r2SCAN meta-GGA gives GaCu₂GdSr₂O₇ [Ima2, orthorhombic] a splitting between the top valence band and the next same-spin band of 0.00 eV. r2SCAN meta-GGA gives NpK₆O₆ [R3̄, rhombohedral] a splitting between the top valence band and the next same-spin band of 0.97 eV and a separation of the valence-band edges of the two spin channels of 0.91 eV. r2SCAN meta-GGA predicts that Cs2KFe(CN)6 [P21/c] has a splitting between the top valence band and the next same-spin band of 0.00 eV and a separation of the valence-band edges of the two spin channels of 0.60 eV. r²SCAN+U predicts that MnZrAs₂O₈ [I4̄m2, tetragonal] has a splitting between the top valence band and the next same-spin band of 0.54 eV. r2SCAN meta-GGA predicts that ScNiIO₆ [P3̄1c, trigonal] has a splitting between the top valence band and the next same-spin band of 0.20 eV. r²SCAN+U predicts that CaFe₂Se₄O₁₂ [P1, triclinic] has a splitting between the top valence band and the next same-spin band of 0.15 eV. r2SCAN meta-GGA gives Na2VAs2 [Ibam] a splitting between the top valence band and the next same-spin band of 0.14 eV. r2SCAN meta-GGA predicts that Sr2MnAlS5 [P1] has a splitting between the top valence band and the next same-spin band of 0.00 eV. r²SCAN+U predicts that CoNaCl₄ [P1̄, triclinic] has a splitting between the top valence band and the next same-spin band of 0.00 eV. r²SCAN+U predicts that VPbF₅ [I4/m, tetragonal] has a splitting between the top valence band and the next same-spin band of 0.00 eV and a separation of the valence-band edges of the two spin channels of 0.00 eV. r²SCAN+U predicts that SnW(PO4)2 [C2/m] has a splitting between the top valence band and the next same-spin band of 0.29 eV. r2SCAN meta-GGA predicts that CuLi₄O₃ [Cc, monoclinic] has a splitting between the top valence band and the next same-spin band of 0.00 eV. r²SCAN+rVV10 gives CuPdBr6 [C2/m] a splitting between the top valence band and the next same-spin band of 0.00 eV. r²SCAN+U gives Ni₂CaO₄ [P1̄, triclinic] a splitting between the top valence band and the next same-spin band of 0.03 eV. r²SCAN+rVV10 predicts that Tc₂K₄OCl₁₀ [I4/mmm, tetragonal] has a splitting between the top valence band and the next same-spin band of 0.00 eV. r²SCAN+rVV10 predicts that Rb3Ce3ThSe8 [R-3m] has a splitting between the top valence band and the next same-spin band of 0.00 eV and a separation of the valence-band edges of the two spin channels of 0.02 eV. r²SCAN+U predicts that MoV₂BaO₈ [C2/m, monoclinic] has a splitting between the top valence band and the next same-spin band of 0.05 eV. r2SCAN meta-GGA predicts that Cu₈Sr₁₆O₂₃ [P1̄, triclinic] has a splitting between the top valence band and the next same-spin band of 0.36 eV. r²SCAN+rVV10 predicts that O [P42/mnm] has a splitting between the top valence band and the next same-spin band of 0.00 eV. r2SCAN meta-GGA predicts that K4RhO4 [C2/m] has a splitting between the top valence band and the next same-spin band of 0.18 eV. r2SCAN meta-GGA predicts that OsAlCa₂O₆ [P2₁/c, monoclinic] has a splitting between the top valence band and the next same-spin band of 0.30 eV. r²SCAN+U+rVV10 predicts that Ti₂K₃Br₉ [P2₁, monoclinic] has a splitting between the top valence band and the next same-spin band of 0.06 eV. r²SCAN+U predicts that TlMnF6 [P-1] has a splitting between the top valence band and the next same-spin band of 1.31 eV. r²SCAN+U gives Ba2W3O10 [C2/m] a splitting between the top valence band and the next same-spin band of 0.70 eV.